* Nb at the Σ5 (001) twist grain boundary in bcc Mo, one solute atom per 0.99 nm²: PBEsol (remark: the same calculation in r2SCAN missed its lab check) segregation energy at the most stable site, relative to a substitutional site in bulk Mo (negative = favorable segregation) -0.11 eV
* Pt at the coincidence interface of Mo(001) with TiN(001), substituting for Mo 3.1 Å from the interface plane, one solute atom per 0.79 nm², matched at 8:9 surface cells, rotated by 45°, TiN strained by -0.7% and -0.7%: r²SCAN (remark: not checked against measurements; an idealized interface, with no sites tried inside the TiN) energy of the segregated solute minus that of the solute on a substitutional site in bulk Mo -1.30 eV